DFT results

HSE06 hybrid DFT gives Ba2Cu3AgO4 (C2/m, No. 12) (remark: doubtful: it includes the strain energy of another functional's geometry) a BaCu2O2–BaAg2O2 mixing energy (I41/amd endmembers as reference) of -2.866 meV/atom.